ordered Mg0.6Zn0.4O (space group I4/mmm), +3.6% shear deformation between [001] and [100] | B3LYP | calculated band gap: 4.42 eV
LiAu3Y4 (space group P4/mmm), (001) in-plane biaxial strain of +1.2% | hybrid DFT (HSE06) | calculated band gap: 0.00 eV
lutetium pyrosilicate (Lu2Si2O7) (space group P2_1/c) | DFT (PBEsol) | ΘD (elastic): 477.1 K
YFrS2 (space group P6_3/mmc) | LAK | CBM effective mass: 0.49 mₑ
AgLi3Cl4 (space group R3m), +2% equibiaxial strain in (0001), other strain components zero | BLYP | E_strained − E_unstrained: 2.660 meV atom⁻¹ | average in-plane normal stress (+ tensile, − compressive): 0.851 GPa
AlW4Ge (space group I422) | DFT (r2SCAN) | lowest zone-centre optic mode frequency (negative when imaginary): 95.06 1/cm
GaSrBS4 (space group P4/nbm) | MACE-MPA-0 (machine-learned potential) | Hill shear modulus: 22.30 GPa | polycrystalline Young's modulus (Hill): 56.44 GPa | C11: 62.14 GPa | C12: 26.67 GPa | C13: 18.16 GPa | C33: 120.2 GPa
ordered NbAs0.125P0.875 (space group Cmm2), (010) in-plane biaxial strain of -0.8% | DFT (PBEsol) | mean atomic volume: 15.6 Å^3/atom
BiCa4Te2Br (space group I4/mmm) | DFT (r2SCAN) | E_f: -1.75 eV atom⁻¹
Be4RbAs3 (space group P4/mmm) | r2SCAN0 | calculated minimum direct band gap: 2.409 eV
α-AuTi, +1.6% axial strain in the [001] direction | rev-vdW-DF2 | lowest zone-centre optic mode frequency (negative when imaginary): 102.7 1/cm
InNi2Mg (space group P4/mmm) | DFT (PBEsol) | electronic density of states near the Fermi level (within about 0.2 eV): 0.593 states/eV per atom | average band velocity magnitude at EF: 4.931 10⁵ m/s | Hill shear modulus: 43.20 GPa | polycrystalline Young's modulus (Hill): 115.8 GPa | C11: 202.9 GPa | C12: 44.15 GPa